First-principles data

compound	symmetry	theory	⟨d⟩ from the Ru site to its 10 NNs [angstrom]
CoRu3GeSi3	Pm	PBEsol	2.628
Co2Ru2GeSi3	Pm, #6	PBEsol	2.606
RuPt2NiSi4	Pm	PBEsol	2.621
Ru3NiGeSi3	Pm, #6	r2SCAN	2.635
Pt2PdRuSi4	Pm, #6	PBE	2.632